First-principles data

| formula | space group | functional | result | experiment |
|---|---|---|---|---|
| ordered Mg0.75Zn0.25S | P-43m, no. 215 | DFT (r2SCAN) | total magnetic moment per atom 0.00 Bohr magnetons per atom | - |
| Ba3SiO | R-3, no. 148 | r2SCAN+rVV10 | V/N 33.0 Å3/atom | - |
| CsAu | Fm-3m, no. 225 | r2SCAN+rVV10 | mass per unit volume 6.02 g/cc; E_hull (compound itself excluded from the hull) 99 meV/atom; cohesive energy (E_coh) 2.50 eV atom⁻¹ | CsAu (CsCl type, Pm-3m): density 7.065 g/cm³ |
| CdZn3S4 | R3m | r2SCAN+rVV10 | V/N 20.7 Å3/atom | - |